We ran a mean-field microkinetic model on optB88-vdW//rev-vdW-DF2 (worse than guessing on published processes) on Ti5Si3-on-Ti5Si3(0001) thermal ALD (Si/Ti-terminated starting surface, TiF4 pulse, then SiHCl3 pulse, then H2 pulse) (doses: 10 Pa for 2 s then 100 Pa for 10 s then 100 Pa for 10 s, with 5 s purges) (remark: this model missed its lab check; some by-products' volatility is assumed; no growth of Ti5Si3, with solid TiCl3 favoured; that may be false, as this functional puts deposition too far uphill) and found that its net areal density of Si atoms added per cycle at 100 °C is 0.00 atoms/nm² and its net areal density of Ti atoms added per cycle at 100 °C is 0.00 atoms/nm². We ran HISS on the complex formed by a W dopant on an In site and a Ga vacancy defect in monoclinic ZnGaInO4 (space group No. 10) (with an ordered cation distribution, In sublattice site surrounded by 6 O at 2.19 Å on average, net spin moment 2 μB when the charge is +2 and 1 μB when it is +1) (remark: such values missed their lab check) and found that its free-to-bound emission linewidth at 0 K (electron capture in charge state +2) is 0.51 eV. We ran HSE06 on the complex formed by a Si dopant on a Hf site and a W dopant on a Hf site in monoclinic HfO2 (charge state -1, total spin 1/2, approximate point group C1) (remark: may be spin-contaminated) and found that its total spin-up minus spin-down population of the Hf atoms is 0.02 electrons, its total spin-up minus spin-down population of the O atoms is 0.08 electrons, its total spin-up minus spin-down population of the Si atoms is -0.60 electrons and its total spin-up minus spin-down population of the W atoms is 1.50 electrons. When an In atom (bonded to 6 O; 3.83 Å from the defect) at an O vacancy (charge +2; the missing O was bonded to 1 Ga and 2 Zn; nearest metals Zn at 2.3 Å, Zn at 2.4 Å, Ga at 2.5 Å, Zn at 2.9 Å and Ga at 3.0 Å) in amorphous In-Ga-Zn oxide (In:Ga:Zn = 1:3:6) is calculated with LAK on r2SCAN geometries (remark: such values missed their lab check, which had only other elements; a learned potential made the glass), the QCC C_Q for In-115 is -233 MHz. We ran a collision-limit estimate on PBE0-D3(BJ) on the gas-phase reaction HfCpH3 → HfCpH2 + H (remark: not checked against measurements) and found that its upper-limit estimate of log10(k∞ / s⁻¹) at T = 200 °C is -18.4, its upper-limit estimate of log10(k∞ / s⁻¹) at T = 300 °C is -12.2 and its upper-limit estimate of log10(k∞ / s⁻¹) at T = 400 °C is -7.9. We ran rev-vdW-DF2 on atomic N adsorbed on Rh(111) precovered with 3.0 CH2CHCH2 per nm² (1.01 nm² cell) and found that its sum of net atomic Bader charges over the adsorbate is -0.71 e, its Δφ on adsorption is 0.13 eV and its highest harmonic vibrational frequency of the adsorbate is 522 cm-1. We ran r2SCAN on an O atom (neighbours Ga at 1.85 Å (which has 5 O), Ga at 1.89 Å (5 O), Zn at 2.18 Å (4 O); 2.87 Å from the defect) at an O vacancy holding one H (charge -1; as H on metal; the missing O was bonded to 1 In, 1 Ga and 1 Zn; nearest metals In at 1.8 Å, Zn at 2.1 Å, Ga at 2.3 Å, In at 3.2 Å and In at 3.3 Å) in amorphous indium gallium zinc oxide with an atomic ratio of In:Ga:Zn = 2:3:1 (remark: such values missed their lab check; a learned potential made the glass; it may ionize in a larger cell; metals trap two of the electrons, and in HSE06 such forms are almost never as stable as charge +1; includes a lasting rearrangement of the glass) and found that its ¹⁷O quadrupolar coupling constant C_Q is 6.12 MHz and its quadrupole asymmetry parameter η is 0.55. We ran HSE06 on a Si atom (bonded to 3 Si at 2.31 to 2.34 Å and 1 In at 2.52 Å; bonded to the added In; 5.2 Å into the Si from the interface) at In on Si's site with added H (charge 0; 3.2 Å into the Si from the interface) in a stack of SiO2/Si(001) stack (remark: one small model of the interface) and found that its q_IAO(Si) in the ground state is -0.10 e. We ran r2SCAN+rVV10 on Zn6 cluster on freestanding monolayer MoS2 with one in 16 top S atoms missing (non-reacted adsorption configuration) (remark: this method missed its lab check; only one of the forms has an atom in the vacancy; a larger cell may hold a lower, longer shape) and found that its heaped or upright minus flat-lying energy difference is -1.21 eV. We ran r2SCAN+rVV10 on the band of the O-H stretch of hydrogen-bonded OH bonded to Si (the higher in wavenumber of 2 such; one mode per cell) at the reacting site after the step O-SiMe3* + ZrCp(NMe2)3 → O-Zr(C5H5)(NMe2)2* + SiMe3(NMe2) (earlier: SiMe3(NMe2) binds at O-H and loses NMe2 as HNMe2) on (101)-oriented alpha-cristobalite SiO2 with 4.9 Q3 Si-OH surface sites per nm² (1.6 nm² surface cell) (remark: such values missed their lab check in r2SCAN+rVV10; the product may have lower forms) and found that its harmonic wavenumber is 3532 cm-1 and its harmonic frequency with H replaced by D is 2574 cm-1. We ran LAK on r2SCAN geometries on an O atom (bonded to 3 Ga; 2.59 Å from the defect) at an O vacancy holding one H (charge -1; as H on metal; the missing O was bonded to 1 In and 2 Ga; nearest metals Ga at 1.7 Å, In at 1.9 Å, Ga at 2.1 Å, Ga at 3.1 Å and Ga at 3.6 Å) in In-Ga-O in the amorphous phase (In:Ga at. ratio 1:5) (remark: such values missed their lab check; a learned potential made the glass; metals trap two of the electrons, and in HSE06 such forms are almost never as stable as charge +1) and found that its ¹⁷O quadrupolar coupling constant C_Q is 4.75 MHz. We ran r2SCAN on polar orthorhombic (Pca21) Hf0.5Zr0.5O2 with Ca on 6.25% of the cation sites and Ta on 12.5% of the cation sites (stress-free, one quasi-random Hf13Zr13Ta4Ca2O64 cell, single domain, axis 1 the long one and 3 along the polarization as counted from fluorite) (remark: not checked against measurements) and found that its e33 is -1.57 C/m², its e31 is -2.20 C/m², its e32 is -1.72 C/m², its e15 is -0.26 C/m² and its e24 is 0.78 C/m². When Sb(N(CH3)2)3 + HI → Sb(N(CH3)2)2I + HN(CH3)2 (gas phase) is calculated with ωB97M-V//ωB97X-D3(BJ), the enthalpy change of the reaction at 298 K is -96.4 kJ mol⁻¹, the ΔG_rxn (100 °C, 1 bar) is -108.3 kJ mol⁻¹, the ΔG_rxn (200 °C, 1 bar) is -111.5 kJ mol⁻¹, the ΔG_rxn (300 °C, 1 bar) is -114.5 kJ mol⁻¹ and the ΔG_rxn (400 °C, 1 bar) is -117.4 kJ mol⁻¹. We ran rev-vdW-DF2 on a single Na adatom on 4H-SiC(0001) with one H bonded to each top Si atom (remark: the same calculation in r2SCAN+rVV10 missed its lab check on barriers) and found that its hopping diffusion barrier E_hop along the lowest-barrier direction is 0.025 eV. When a Se vacancy decorated with H near the amorphous Al2O3/monolayer WSe2 interface (z = 1.6 Å into the WSe2 monolayer, with z = 0 at interface 1) is calculated with r2SCAN+rVV10 (remark: one site in one model; includes a wider rearrangement of the stack; the passivant doesn't stay bonded at the defect; the defect moves or rebonds away from this site; its depth differs with its charge; not checked against measurements), the binding energy (positive if bound) relative to interstitial H 0.4 Å into the amorphous Al2O3 (Fermi level at the VBM of monolayer WSe2) is 0.17 eV and the binding energy (positive if bound) relative to interstitial H 0.4 Å into the amorphous Al2O3 (Fermi level at mid-gap of monolayer WSe2) is 0.17 eV. We ran PBEsol on adsorbed Si* on the (110) facet of cubic Mo (space group No. 229) (Si line density of one atom per 8.1 Å of ledge, unreconstructed vicinal (5 4 -1) face with ledges along [1-11] and terraces 11.5 Å across) (remark: the same calculation in r2SCAN+rVV10 missed its lab check) and found that its energetic preference for the best step site over the best terrace site (positive for accumulation at steps) is 0.81 eV, its change in step energy per unit length on moving Si from the terrace to the step is -99 meV/Å, its log₁₀(θ_step/θ_terrace) for the most favorable step and terrace sites in the dilute Boltzmann limit at 25 °C is 13.7, its log₁₀(θ_step/θ_terrace) for the most favorable step and terrace sites in the dilute Boltzmann limit at 200 °C is 8.6 and its log₁₀(θ_step/θ_terrace) for the most favorable step and terrace sites in the dilute Boltzmann limit at 400 °C is 6.1.